Relaxed structures from a DFT study of Y substituting for Hf at the (110) twin boundary in monoclinic HfO2

They can include metastable forms and reference structures, such as a clean host or a free molecule. Learned potentials proposed many of the starting structures, and made any amorphous part.

A periodic cell (Hf107O216Y, charge -1), relaxed in r2SCAN:
324
Lattice="9.7484 7.2311 0 -6.1364 7.2311 0 0 0 32.7046" pbc="T T T"
O -1.81 4.441 0.019
O 3.485 4.441 0.019
O -2.37 8.183 0.038
O 2.924 8.184 0.038
O 8.22 8.184 0.038
O 2.643 11.672 0.019
Hf -3.982 6.718 0.058
Hf 1.313 6.718 0.058
Hf 6.608 6.718 0.058
O 1.091 1.166 0.347
O 0.25 8.397 0.347
O 5.545 8.397 0.347
O -2.836 6.325 1.717
O -0.175 6.26 1.712
O 2.458 6.324 1.716
O 5.121 6.26 1.711
O 7.754 6.325 1.716
O 4.279 13.491 1.712
Hf -0.492 0.796 1.838
Hf -1.334 8.027 1.839
Hf 3.961 8.027 1.837
O 2.242 3.263 1.893
O 1.401 10.494 1.893
O 6.696 10.493 1.893
Hf -1.437 4.596 2.074
Hf 3.858 4.596 2.074
Hf 3.017 11.827 2.074
O -0.387 2.856 2.152
O -1.228 10.088 2.152
O 4.067 10.087 2.152
O 1.128 1.051 3.227
O 0.287 8.283 3.226
O 5.581 8.283 3.227
Hf -4.039 6.525 3.453
Hf 1.254 6.525 3.451
Hf 6.551 6.525 3.451
Hf 1.211 3.061 3.631
Hf 0.369 10.293 3.631
Hf 5.665 10.293 3.631
O -2.334 7.801 3.668
O 2.961 7.8 3.666
O 8.256 7.8 3.667
O 0 4.804 3.816
O 5.295 4.805 3.816
O 4.454 12.036 3.817
O -2.634 4.784 3.859
O 2.661 4.785 3.859
O 1.82 12.017 3.858
O -0.171 2.592 5.309
O 2.48 2.64 5.276
O -1.013 9.825 5.306
O 4.282 9.825 5.307
O 1.639 9.873 5.274
O 6.934 9.872 5.276
Hf -1.379 4.358 5.535
Hf 3.915 4.359 5.534
O -3.973 6.896 5.458
O 1.322 6.898 5.455
O 6.618 6.896 5.455
Hf 3.075 11.59 5.534
Hf -2.273 8.149 5.695
Hf 3.023 8.149 5.69
Hf 8.318 8.148 5.694
O -1.332 6.367 5.96
O 3.962 6.367 5.965
O 3.123 13.599 5.965
O 0.342 4.607 6.768
O 5.636 4.607 6.769
O 4.795 11.838 6.772
Hf 1.269 2.818 7.055
Hf 0.428 10.05 7.053
Hf 5.726 10.051 7.054
Hf -4.923 6.613 7.244
Hf 0.369 6.614 7.239
Hf 5.669 6.612 7.239
O -2.305 4.053 7.32
O 2.988 4.051 7.317
O 2.144 11.289 7.317
O -0.001 1.147 7.44
O -0.844 8.38 7.434
O 4.458 8.379 7.432
O -3.493 8.329 7.481
O 1.804 8.335 7.476
O 7.101 8.329 7.479
O -1.018 6.133 8.921
O 4.289 6.134 8.932
O -3.663 6.171 8.898
O 1.644 6.173 8.879
O 6.929 6.176 8.895
O 3.44 13.365 8.932
O 1.295 3.214 9.062
Hf -2.231 7.895 9.143
Hf 3.078 7.901 9.126
Hf 8.363 7.897 9.141
O 0.457 10.448 9.061
O 5.755 10.438 9.063
Hf -2.279 4.458 9.343
Hf 3.014 4.458 9.338
Hf 2.171 11.691 9.338
O -1.343 2.672 9.588
O -2.187 9.907 9.584
O 3.122 9.914 9.579
O 0.287 0.903 10.449
O -0.551 8.141 10.428
O 4.75 8.139 10.453
Hf -4.886 6.361 10.699
Hf 0.427 6.368 10.678
Hf 5.704 6.357 10.693
Hf 0.353 2.926 10.866
O 7.381 7.639 10.902
O -3.217 7.654 10.898
O 2.108 7.671 10.87
Hf -0.493 10.155 10.86
Hf 4.804 10.16 10.861
O -3.506 4.616 11.092
O 1.806 4.627 11.093
O -0.847 4.683 11.064
O 4.438 4.688 11.067
O 0.955 11.867 11.094
O 3.593 11.919 11.067
O -1.026 2.508 12.548
O 0.754 9.761 12.54
O 1.601 2.533 12.565
O 0.597 6.688 12.634
O -1.868 9.761 12.557
O 3.428 9.775 12.588
O 6.045 9.75 12.565
O -4.78 6.628 12.72
O 5.831 6.623 12.721
Hf -2.284 4.213 12.785
Hf 3.028 4.224 12.78
Hf 2.175 11.459 12.777
Hf -3.073 7.95 12.918
Hf 2.218 7.971 12.893
Hf 7.506 7.97 12.904
O -2.106 6.205 13.038
O 3.235 6.231 13.105
O 2.377 13.464 13.109
Hf 0.438 2.666 14.367
Hf -0.407 9.89 14.36
Hf 4.879 9.925 14.371
O -3.465 4.22 14.467
O 1.838 4.226 14.471
O 4.469 4.34 14.494
O 1.033 11.419 14.467
O 3.625 11.585 14.504
O -0.826 1.008 14.627
O -0.932 4.178 14.567
Y -0.446 6.409 14.581
Hf 4.798 6.474 14.565
O -4.32 8.169 14.579
O 3.668 8.229 14.624
O 6.299 8.194 14.579
O -1.725 8.299 14.629
O 1.064 8.273 14.596
Hf 3.942 13.707 14.57
O 3.192 6.183 16.019
O 2.317 13.417 16.011
O -2.164 6.182 16.118
Hf -2.56 4.193 16.333
Hf -3.163 7.882 16.267
Hf 2.16 7.879 16.29
Hf 7.426 7.884 16.271
O 1.116 2.697 16.383
Hf 2.709 4.208 16.366
O -4.848 6.532 16.395
O 5.774 6.509 16.386
O 5.584 9.916 16.383
O 0.254 9.956 16.393
Hf 1.859 11.438 16.357
O 0.567 6.542 16.491
O -2.377 9.761 16.742
O 2.944 9.77 16.697
O -1.522 2.495 16.761
O -3.727 4.586 18.037
O 1.579 4.577 18.058
O -1.082 4.661 18.086
O 4.194 4.672 18.073
O 0.725 11.831 18.052
O 3.35 11.903 18.064
Hf 0.064 2.895 18.191
Hf -0.786 10.131 18.188
Hf 4.521 10.141 18.178
O 7.08 7.639 18.256
O -3.527 7.67 18.263
O 1.788 7.713 18.294
Hf -5.135 6.326 18.434
Hf 5.452 6.326 18.437
Hf 0.174 6.342 18.451
O 4.426 8.081 18.539
O -0.032 0.841 18.567
O -0.879 8.082 18.569
O -1.557 2.641 19.602
O -2.399 9.882 19.607
O 2.915 9.892 19.602
Hf -2.526 4.403 19.774
Hf 2.766 4.403 19.794
Hf 1.923 11.634 19.787
O 1.056 3.135 20.035
Hf -2.49 7.867 19.979
Hf 2.821 7.88 19.994
Hf 8.105 7.866 19.982
O 0.219 10.368 20.026
O 5.518 10.363 20.02
O -3.938 6.128 20.223
O -1.286 6.118 20.204
O 1.368 6.133 20.235
O 4.021 6.122 20.189
O 6.651 6.132 20.228
O 3.174 13.343 20.193
O -3.764 8.281 21.64
O 1.534 8.288 21.642
O 6.828 8.281 21.641
O -0.269 1.099 21.685
O -1.111 8.335 21.688
O 4.191 8.336 21.69
O -2.596 4.024 21.808
O 2.695 4.023 21.818
O 1.853 11.257 21.813
Hf -5.199 6.564 21.88
Hf 0.093 6.566 21.883
Hf 5.392 6.566 21.884
Hf 0.99 2.78 22.041
Hf 0.15 10.013 22.038
Hf 5.45 10.017 22.033
O 0.053 4.56 22.346
O 5.345 4.559 22.343
O 4.505 11.789 22.341
O -1.627 6.32 23.145
O 3.667 6.321 23.141
O 2.827 13.55 23.142
Hf -2.557 8.108 23.402
Hf 2.739 8.109 23.405
Hf 8.034 8.107 23.402
Hf -1.667 4.313 23.585
Hf 3.629 4.314 23.59
Hf 2.787 11.544 23.588
O -4.276 6.87 23.68
O 1.018 6.874 23.682
O 6.315 6.87 23.682
O -0.454 2.546 23.812
O 2.197 2.592 23.847
O -1.295 9.78 23.814
O 1.355 9.825 23.845
O 4 9.78 23.814
O 6.65 9.825 23.842
O -2.936 4.747 25.254
O 2.359 4.749 25.256
O -0.289 4.791 25.306
O 5.006 4.793 25.307
O 1.518 11.98 25.256
O 4.165 12.023 25.306
O -2.598 7.708 25.425
O 2.696 7.708 25.426
O 7.992 7.708 25.426
Hf 0.923 3.028 25.485
Hf 0.082 10.259 25.485
Hf 5.377 10.259 25.483
Hf -4.317 6.468 25.683
Hf 0.976 6.468 25.684
Hf 6.273 6.468 25.685
O 0.884 1.019 25.963
O 0.043 8.251 25.964
O 5.337 8.251 25.962
O -0.756 2.789 26.812
O -1.598 10.021 26.812
O 3.698 10.02 26.812
Hf -1.722 4.562 27.04
Hf 3.573 4.563 27.042
Hf 2.732 11.793 27.041
Hf -1.671 8.003 27.21
Hf 3.624 8.004 27.211
Hf 8.919 8.003 27.21
O 1.896 3.281 27.261
O 1.055 10.512 27.261
O 6.35 10.512 27.26
O -0.472 6.24 27.431
O 4.823 6.241 27.432
O 3.981 13.471 27.432
O -3.12 6.285 27.458
O 2.175 6.286 27.459
O 7.47 6.285 27.459
O 0.545 1.178 28.937
O -2.924 8.402 28.897
O -0.297 8.409 28.937
O 2.37 8.402 28.897
O 4.998 8.409 28.937
O 7.665 8.402 28.897
O -1.844 4.269 29.076
O 3.45 4.27 29.077
Hf -4.374 6.692 29.108
Hf 0.921 6.692 29.108
Hf 6.216 6.692 29.108
O 2.609 11.5 29.077
Hf 1.767 2.943 29.256
Hf 0.926 10.174 29.255
Hf 6.221 10.174 29.255
O 0.766 4.683 29.471
O 6.061 4.683 29.471
O 5.22 11.914 29.47
O -0.615 6.526 30.746
O 4.68 6.526 30.746
Hf -1.769 8.223 30.701
Hf 3.526 8.223 30.701
Hf 8.821 8.223 30.701
O 3.838 13.757 30.745
O -3.305 6.813 30.837
O 1.99 6.812 30.836
O 7.285 6.812 30.836
Hf -0.822 4.429 30.904
Hf 4.474 4.429 30.905
Hf 3.632 11.66 30.904
O 0.327 2.67 30.989
O 2.967 2.72 30.952
O -0.514 9.901 30.989
O 4.781 9.901 30.989
O 2.125 9.951 30.952
O 7.42 9.951 30.951
O 0.795 4.756 32.361
O 6.09 4.756 32.36
O 5.248 11.987 32.36
Hf 1.827 3.064 32.623
Hf 0.986 10.295 32.623
Hf 6.281 10.295 32.623

A periodic cell (Hf107O216Y, charge -1), relaxed in r2SCAN:
324
Lattice="9.7484 7.2311 0 -6.1364 7.2311 0 0 0 32.7046" pbc="T T T"
O -1.797 4.369 0.041
O 3.497 4.369 0.04
O 2.655 11.601 0.039
Hf -3.988 6.656 0.072
Hf 1.307 6.656 0.071
Hf 6.602 6.656 0.072
O -2.383 8.134 0.059
O 2.912 8.133 0.059
O 8.207 8.134 0.06
O 1.081 1.104 0.361
O 0.24 8.335 0.361
O 5.535 8.335 0.359
O -0.178 6.196 1.728
O 5.117 6.196 1.726
O -2.84 6.262 1.73
O 2.454 6.261 1.729
O 7.75 6.262 1.73
O 4.276 13.427 1.727
Hf -0.497 0.732 1.86
O 2.234 3.203 1.912
Hf -1.338 7.963 1.857
Hf 3.956 7.963 1.857
O 1.394 10.433 1.911
O 6.689 10.434 1.912
Hf -1.44 4.532 2.097
Hf 3.855 4.533 2.096
Hf 3.013 11.763 2.095
O -0.396 2.79 2.182
O -1.237 10.021 2.179
O 4.058 10.021 2.178
O 1.128 0.987 3.24
O 0.285 8.219 3.241
O 5.581 8.218 3.238
Hf -4.044 6.459 3.47
Hf 1.252 6.46 3.469
Hf 6.547 6.461 3.471
Hf 1.206 2.996 3.652
O -2.335 7.73 3.687
O 2.958 7.731 3.685
O 8.256 7.729 3.689
Hf 0.363 10.229 3.651
Hf 5.659 10.227 3.651
O -0.005 4.741 3.837
O 5.29 4.743 3.835
O 4.447 11.973 3.835
O -2.64 4.72 3.88
O 2.655 4.721 3.879
O 1.813 11.951 3.877
O -0.175 2.525 5.331
O 2.474 2.575 5.297
O -1.019 9.762 5.325
O 1.632 9.808 5.296
O 4.275 9.754 5.321
O 6.928 9.803 5.292
O -3.981 6.833 5.473
O 1.315 6.832 5.473
O 6.608 6.833 5.474
Hf -1.384 4.29 5.556
Hf 3.91 4.293 5.555
Hf 3.068 11.522 5.553
Hf -2.278 8.082 5.71
Hf 3.017 8.082 5.712
Hf 8.312 8.08 5.718
O -1.342 6.299 5.99
O 3.958 6.302 5.983
O 3.111 13.528 5.986
O 0.336 4.541 6.795
O 5.628 4.541 6.796
O 4.787 11.764 6.78
Hf 1.263 2.75 7.079
Hf 0.425 9.987 7.076
Hf 5.719 9.98 7.074
O -2.305 3.972 7.337
O 2.979 3.989 7.337
Hf -4.928 6.539 7.262
Hf 0.367 6.548 7.261
Hf 5.659 6.549 7.265
O 2.14 11.222 7.341
O -0.839 8.318 7.448
O -0.008 1.08 7.467
O -3.498 8.265 7.497
O 1.8 8.266 7.497
O 4.445 8.316 7.457
O 7.091 8.258 7.501
O -3.668 6.05 8.862
O 1.623 6.121 8.92
O 4.272 6.083 8.938
O 6.917 6.109 8.925
O -1.012 6.084 8.958
O 3.43 13.304 8.96
O 1.299 3.141 9.092
Hf -2.236 7.829 9.146
O 0.457 10.369 9.093
O 5.749 10.362 9.084
Hf 3.057 7.833 9.159
Hf 8.354 7.834 9.171
Hf -2.289 4.399 9.352
Hf 3.014 4.399 9.357
Hf 2.164 11.621 9.363
O -1.351 2.609 9.609
O -2.182 9.847 9.622
O 3.109 9.839 9.602
O 0.245 0.836 10.517
O -0.604 8.071 10.548
O 4.718 8.067 10.489
Hf -4.902 6.291 10.724
Hf 0.405 6.306 10.729
Hf 5.697 6.304 10.722
O -3.285 7.557 10.796
Hf 0.346 2.867 10.886
O 2.068 7.603 10.921
O 7.36 7.593 10.928
Hf -0.492 10.111 10.902
Hf 4.805 10.089 10.883
O -3.494 4.55 11.114
O -0.845 4.618 11.072
O 1.811 4.599 11.104
O 4.432 4.65 11.057
O 0.951 11.804 11.128
O 3.58 11.829 11.077
O -1.031 2.478 12.615
O 1.57 2.565 12.588
O 0.787 9.695 12.578
O 3.437 9.711 12.617
O 6.034 9.678 12.579
O -4.807 6.46 12.744
O -1.782 9.871 12.665
Hf -2.259 4.171 12.792
Hf 3.017 4.217 12.796
O 0.577 6.553 12.759
O 5.826 6.559 12.755
Hf 2.198 11.406 12.795
Hf 2.217 7.932 12.929
Hf 7.499 7.92 12.93
Y -3.041 7.955 12.884
O 3.246 6.197 13.139
O 2.359 13.408 13.146
O -1.971 6.09 13.154
Hf 0.46 2.636 14.411
Hf -0.393 9.883 14.403
Hf 4.899 9.871 14.395
O -3.369 4.082 14.503
O 1.922 4.138 14.518
O 1.083 11.34 14.508
O 3.67 11.536 14.533
O -0.784 4.272 14.62
O 4.509 4.334 14.636
Hf -0.493 6.418 14.595
Hf 4.796 6.441 14.612
O -4.353 8.144 14.648
O 1.017 8.15 14.6
O 6.292 8.132 14.606
O 8.917 8.198 14.643
Hf 3.96 13.677 14.576
O -1.588 8.197 14.718
O 3.644 8.2 14.654
O -2.122 6.127 16.041
O 2.335 13.372 16.047
O 3.176 6.165 16.063
Hf -3.148 7.833 16.27
Hf 7.44 7.839 16.289
Hf 2.136 7.855 16.293
O 1.164 2.662 16.436
Hf -2.527 4.14 16.374
Hf 2.767 4.162 16.386
O -4.801 6.43 16.409
O 0.489 6.477 16.425
O 5.782 6.476 16.424
O 5.623 9.846 16.424
O 0.336 9.856 16.439
Hf 1.913 11.387 16.392
O -2.326 9.696 16.746
O 2.987 9.706 16.726
O -1.474 2.45 16.752
O -3.696 4.53 18.063
O -1.069 4.61 18.089
O 1.601 4.558 18.075
O 4.227 4.613 18.093
O 0.752 11.779 18.068
O 3.38 11.841 18.088
Hf 0.096 2.846 18.208
Hf -0.754 10.07 18.205
Hf 4.55 10.075 18.203
O -3.483 7.593 18.262
O 1.802 7.615 18.283
O 7.106 7.595 18.279
Hf -5.109 6.27 18.439
Hf 0.185 6.272 18.456
Hf 5.476 6.274 18.462
O 0.004 0.791 18.586
O -0.845 8.024 18.591
O 4.451 8.026 18.588
O -1.537 2.59 19.614
O -2.385 9.822 19.611
O 2.916 9.826 19.609
Hf -2.508 4.346 19.803
Hf 2.788 4.35 19.808
Hf 1.945 11.58 19.808
O 1.078 3.087 20.049
Hf -2.467 7.811 19.994
Hf 2.831 7.818 20.003
Hf 8.13 7.814 20.002
O 0.233 10.318 20.046
O 5.531 10.314 20.047
O -3.915 6.077 20.238
O -1.259 6.057 20.209
O 4.037 6.062 20.211
O 6.674 6.077 20.249
O 3.195 13.289 20.209
O 1.382 6.082 20.25
O -0.248 1.046 21.702
O -3.744 8.226 21.655
O 1.551 8.232 21.659
O 6.847 8.228 21.658
O -1.093 8.278 21.7
O 4.204 8.279 21.704
O -2.579 3.968 21.831
O 2.716 3.967 21.834
O 1.875 11.196 21.831
Hf -5.18 6.509 21.895
Hf 0.113 6.511 21.9
Hf 5.41 6.511 21.902
Hf 1.011 2.726 22.059
Hf 0.168 9.957 22.057
Hf 5.465 9.957 22.058
O 0.071 4.504 22.363
O 5.366 4.504 22.363
O 4.524 11.734 22.361
O -1.609 6.263 23.16
O 3.686 6.264 23.161
O 2.845 13.494 23.158
Hf -2.539 8.051 23.419
Hf 2.756 8.052 23.423
Hf 8.052 8.05 23.422
Hf -1.648 4.257 23.607
Hf 3.648 4.258 23.609
Hf 2.806 11.489 23.608
O -4.259 6.814 23.696
O 1.037 6.816 23.698
O 6.332 6.815 23.7
O -0.435 2.491 23.83
O -1.277 9.722 23.829
O 4.018 9.723 23.831
O 2.215 2.536 23.863
O 1.373 9.769 23.864
O 6.669 9.768 23.863
O -2.918 4.691 25.274
O -0.271 4.734 25.324
O 2.377 4.691 25.274
O 5.024 4.734 25.325
O 1.536 11.923 25.274
O 4.182 11.965 25.324
O -2.582 7.652 25.443
O 2.712 7.652 25.445
O 8.008 7.651 25.445
Hf 0.941 2.97 25.504
Hf 0.099 10.201 25.504
Hf 5.394 10.201 25.504
Hf -4.301 6.411 25.701
Hf 0.993 6.411 25.703
Hf 6.289 6.411 25.704
O 0.899 0.962 25.98
O 0.057 8.193 25.98
O 5.353 8.193 25.98
O -0.737 2.732 26.834
O -1.579 9.963 26.834
O 3.717 9.963 26.834
Hf -1.706 4.504 27.062
Hf 3.589 4.504 27.062
Hf 2.748 11.736 27.062
Hf -1.655 7.945 27.23
Hf 3.64 7.945 27.232
Hf 8.935 7.945 27.232
O 1.915 3.22 27.278
O 1.074 10.451 27.277
O 6.369 10.451 27.278
O -0.456 6.182 27.449
O 4.839 6.182 27.45
O 3.997 13.413 27.449
O -3.105 6.228 27.476
O 2.19 6.228 27.477
O 7.485 6.228 27.477
O -2.907 8.34 28.919
O 2.388 8.34 28.919
O 7.683 8.34 28.92
O 0.561 1.115 28.957
O -0.28 8.345 28.957
O 5.015 8.346 28.957
O -1.835 4.217 29.097
O 3.46 4.216 29.097
Hf -4.357 6.632 29.128
Hf 0.938 6.632 29.129
Hf 6.233 6.632 29.13
O 2.618 11.447 29.097
Hf 1.778 2.885 29.273
Hf 0.937 10.116 29.273
Hf 6.232 10.116 29.273
O 0.774 4.623 29.486
O 6.069 4.622 29.485
O 5.228 11.854 29.485
Hf -1.758 8.162 30.727
Hf 3.538 8.162 30.727
Hf 8.832 8.162 30.728
O -0.593 6.469 30.781
O 4.701 6.469 30.78
O 3.86 13.701 30.78
Hf -0.811 4.369 30.927
Hf 4.484 4.369 30.926
O -3.285 6.743 30.856
O 2.01 6.742 30.855
O 7.305 6.743 30.856
Hf 3.642 11.6 30.926
O 0.337 2.61 31.004
O 2.977 2.659 30.965
O -0.504 9.841 31.003
O 4.79 9.842 31.003
O 2.136 9.891 30.965
O 7.431 9.891 30.966
O 0.807 4.69 32.377
O 6.102 4.69 32.377
O 5.26 11.921 32.377
Hf 1.838 2.996 32.641
Hf 0.996 10.227 32.64
Hf 6.291 10.227 32.641

A periodic cell (Hf107O216Y, charge -1), relaxed in r2SCAN:
324
Lattice="9.7484 7.2311 0 -6.1364 7.2311 0 0 0 32.7046" pbc="T T T"
O -1.803 4.367 0.093
O 3.491 4.367 0.094
Hf -4.065 6.687 0.089
Hf 1.23 6.687 0.089
Hf 6.525 6.687 0.088
O -2.482 8.21 0.114
O 2.813 8.21 0.114
O 8.108 8.211 0.113
O 2.65 11.598 0.093
O 0.992 1.135 0.39
O 0.15 8.366 0.389
O 5.445 8.366 0.389
O -0.245 6.222 1.763
O 5.05 6.221 1.762
O -2.908 6.291 1.752
O 2.386 6.29 1.752
O 7.682 6.291 1.751
O 4.209 13.453 1.763
Hf -0.569 0.76 1.902
Hf -1.411 7.99 1.902
Hf 3.884 7.99 1.902
O 2.161 3.238 1.957
O 1.32 10.469 1.955
O 6.615 10.469 1.954
Hf -1.503 4.56 2.147
Hf 3.791 4.56 2.149
Hf 2.95 11.791 2.146
O -0.479 2.809 2.257
O -1.32 10.04 2.255
O 3.975 10.04 2.255
O 1.064 1.013 3.276
O 0.223 8.244 3.274
O 5.518 8.244 3.273
Hf -4.109 6.483 3.503
Hf 1.185 6.483 3.504
Hf 6.48 6.483 3.503
Hf 1.134 3.021 3.699
O -2.4 7.745 3.732
O 2.896 7.742 3.732
O 8.191 7.743 3.731
Hf 0.292 10.253 3.695
Hf 5.588 10.252 3.695
O -2.712 4.75 3.925
O 2.582 4.749 3.927
O -0.076 4.773 3.883
O 5.218 4.773 3.883
O 1.741 11.981 3.924
O 4.378 12.004 3.881
O 2.402 2.601 5.347
O 1.562 9.83 5.339
O 6.857 9.83 5.339
O -0.248 2.551 5.376
O -1.09 9.781 5.373
O 4.206 9.779 5.372
O -4.059 6.862 5.513
O 1.234 6.863 5.513
O 6.529 6.863 5.512
Hf -1.458 4.316 5.601
Hf 3.835 4.315 5.605
Hf 2.996 11.546 5.598
Hf -2.354 8.106 5.76
Hf 2.942 8.105 5.758
Hf 8.238 8.105 5.757
O -1.418 6.323 6.039
O 3.876 6.322 6.04
O 3.036 13.553 6.037
O 0.264 4.566 6.838
O 5.559 4.564 6.833
O 4.717 11.794 6.833
Hf 1.191 2.778 7.136
Hf 0.348 10.005 7.121
Hf 5.646 10.006 7.122
Hf -5.001 6.569 7.304
Hf 0.292 6.571 7.306
Hf 5.588 6.57 7.303
O -2.386 4.007 7.384
O 2.909 4.009 7.393
O 2.068 11.237 7.383
O -0.079 1.105 7.505
O -3.571 8.287 7.547
O -0.923 8.337 7.506
O 1.724 8.287 7.544
O 4.372 8.336 7.506
O 7.019 8.284 7.543
O -3.741 6.124 8.951
O -1.091 6.094 9.001
O 1.552 6.136 8.963
O 4.201 6.094 8.999
O 6.846 6.126 8.957
O 3.359 13.323 8.995
O 1.216 3.171 9.148
O 0.374 10.396 9.132
O 5.673 10.392 9.134
Hf -2.308 7.851 9.207
Hf 2.987 7.852 9.204
Hf 8.287 7.859 9.204
Hf -2.355 4.408 9.408
Hf 2.928 4.413 9.418
Hf 2.094 11.642 9.4
O -1.419 2.631 9.649
O -2.268 9.861 9.666
O 3.033 9.858 9.654
O 0.193 0.856 10.536
O -0.647 8.094 10.538
O 4.648 8.086 10.541
Hf -4.966 6.313 10.755
Hf 0.327 6.317 10.766
Hf 5.622 6.311 10.754
O -3.3 7.597 10.949
Hf -0.574 10.116 10.942
Hf 4.728 10.112 10.939
Hf 0.275 2.879 10.972
O 1.993 7.62 10.96
O 7.288 7.605 10.951
O -0.931 4.65 11.136
O 4.361 4.645 11.128
O 3.524 11.862 11.119
O -3.57 4.584 11.158
O 1.721 4.62 11.174
O 0.881 11.812 11.157
O -1.16 2.509 12.62
O 1.589 2.483 12.556
O 0.666 9.731 12.636
O 3.343 9.732 12.652
O 5.943 9.742 12.651
O -1.921 9.759 12.678
Hf -2.347 4.221 12.846
O -4.835 6.56 12.769
O 0.472 6.584 12.791
O 5.77 6.563 12.783
Hf 2.105 11.407 12.825
Hf 2.936 4.181 12.854
Hf 2.146 7.926 12.959
Hf 7.444 7.914 12.953
Hf -3.174 7.967 12.952
O -2.139 6.233 13.135
O 2.324 13.387 13.13
O 3.167 6.2 13.172
Hf -0.448 9.894 14.488
Hf 4.853 9.884 14.477
Y 0.321 2.644 14.602
O 1.928 4.149 14.61
O -3.477 4.164 14.565
O -0.947 4.448 14.611
O 4.497 4.356 14.612
Hf -0.595 6.491 14.632
Hf 4.732 6.467 14.63
O -4.352 8.07 14.626
O 6.216 8.149 14.614
O 8.796 8.085 14.632
O 0.94 8.167 14.621
O 1.04 11.336 14.572
O 3.604 11.542 14.617
Hf 3.897 13.662 14.626
O -1.732 8.234 14.661
O 3.575 8.216 14.664
O -2.203 6.213 16.098
O 3.13 6.191 16.091
O 2.268 13.376 16.097
Hf 2.091 7.904 16.314
Hf 7.396 7.887 16.291
Hf -3.223 7.953 16.326
Hf -2.491 4.205 16.379
Hf 2.82 4.176 16.433
Hf 1.955 11.387 16.416
O -4.896 6.535 16.477
O 5.732 6.532 16.454
O 0.416 6.553 16.458
O 0.447 9.796 16.509
O 5.739 9.808 16.49
O -1.319 2.508 16.625
O 1.415 2.497 16.664
O -2.15 9.742 16.688
O 3.085 9.712 16.727
O -3.686 4.566 18.078
O -1.055 4.633 18.107
O 1.604 4.606 18.089
O 4.246 4.644 18.13
O 0.766 11.794 18.089
O 3.4 11.859 18.127
Hf -0.709 10.098 18.249
Hf 4.586 10.098 18.239
Hf 0.139 2.866 18.261
O -3.441 7.589 18.315
O 1.842 7.617 18.306
O 7.147 7.62 18.291
Hf -5.097 6.296 18.491
Hf 0.195 6.301 18.488
Hf 5.499 6.306 18.489
O 0.043 0.832 18.682
O -0.794 8.071 18.682
O 4.5 8.063 18.669
O -1.545 2.616 19.607
O 2.921 9.848 19.623
O -2.387 9.852 19.609
Hf -2.495 4.383 19.828
Hf 2.802 4.39 19.84
Hf 1.964 11.609 19.841
Hf -2.443 7.844 20.039
Hf 2.851 7.846 20.039
Hf 8.145 7.843 20.035
O 1.082 3.145 20.095
O 0.243 10.369 20.1
O 5.537 10.366 20.09
O -1.235 6.079 20.244
O -3.89 6.1 20.296
O 1.404 6.113 20.291
O 4.058 6.086 20.252
O 6.698 6.114 20.279
O 3.213 13.311 20.253
O -0.234 1.086 21.74
O -3.727 8.266 21.696
O -1.074 8.315 21.745
O 1.57 8.265 21.698
O 4.221 8.316 21.744
O 6.864 8.261 21.696
O -2.541 3.982 21.859
O 2.751 3.988 21.864
Hf -5.161 6.544 21.935
Hf 0.134 6.546 21.936
Hf 5.429 6.546 21.936
O 1.909 11.22 21.868
Hf 1.032 2.76 22.105
Hf 0.191 9.992 22.104
Hf 5.487 9.993 22.097
O 0.102 4.543 22.417
O 5.396 4.544 22.416
O 4.556 11.773 22.418
O -1.597 6.297 23.193
O 3.701 6.299 23.197
O 2.86 13.53 23.197
Hf -2.521 8.086 23.463
Hf 2.775 8.088 23.465
Hf 8.069 8.086 23.463
Hf -1.629 4.293 23.645
Hf 3.668 4.295 23.649
O -4.244 6.857 23.74
O 1.051 6.857 23.741
O 6.347 6.856 23.741
Hf 2.827 11.525 23.65
O -0.416 2.525 23.873
O 2.234 2.575 23.907
O -1.258 9.757 23.875
O 1.393 9.806 23.909
O 4.037 9.757 23.875
O 6.688 9.806 23.905
O -2.899 4.727 25.318
O 2.396 4.727 25.32
O 1.555 11.959 25.32
O -0.254 4.768 25.368
O 5.041 4.768 25.369
O 4.2 11.999 25.369
Hf 0.957 3.007 25.547
O -2.564 7.689 25.489
O 2.73 7.689 25.49
O 8.025 7.69 25.49
Hf 0.116 10.238 25.547
Hf 5.412 10.238 25.545
Hf -4.286 6.45 25.744
Hf 1.009 6.449 25.744
Hf 6.304 6.45 25.744
O 0.913 0.998 26.025
O 0.072 8.229 26.026
O 5.367 8.229 26.025
O -0.712 2.771 26.895
O -1.554 10.002 26.895
O 3.741 10.002 26.895
Hf -1.69 4.54 27.108
Hf 3.605 4.54 27.11
Hf 2.764 11.771 27.11
O 1.938 3.248 27.319
Hf -1.638 7.98 27.282
Hf 3.657 7.98 27.282
Hf 8.952 7.98 27.281
O 1.097 10.478 27.32
O 6.391 10.478 27.318
O -0.442 6.218 27.494
O 4.853 6.218 27.494
O -3.094 6.266 27.52
O 2.201 6.266 27.52
O 7.496 6.266 27.52
O 4.011 13.45 27.494
O 0.579 1.133 29.012
O -2.886 8.365 28.978
O -0.262 8.364 29.012
O 2.409 8.365 28.978
O 5.033 8.364 29.012
O 7.704 8.365 28.977
O -1.843 4.273 29.145
O 3.451 4.273 29.146
O 2.61 11.504 29.146
Hf -4.335 6.663 29.174
Hf 0.96 6.663 29.175
Hf 6.255 6.663 29.175
Hf 1.775 2.926 29.313
Hf 0.934 10.157 29.313
Hf 6.229 10.157 29.312
O 0.762 4.658 29.525
O 6.056 4.658 29.524
O 5.215 11.889 29.524
Hf -1.761 8.194 30.799
Hf 3.534 8.194 30.799
Hf 8.829 8.194 30.799
O -0.558 6.516 30.897
O 4.737 6.516 30.898
O -3.257 6.744 30.904
O 2.038 6.744 30.904
O 7.333 6.744 30.904
O 3.896 13.748 30.898
O 0.328 2.648 31.035
O 2.97 2.695 30.994
Hf -0.819 4.402 30.981
Hf 4.476 4.402 30.982
O -0.514 9.879 31.035
O 2.129 9.926 30.994
O 4.781 9.879 31.035
O 7.424 9.927 30.993
Hf 3.635 11.633 30.981
O 0.802 4.703 32.422
O 6.098 4.703 32.422
O 5.256 11.934 32.422
Hf 1.828 3 32.679
Hf 0.986 10.231 32.678
Hf 6.282 10.231 32.678
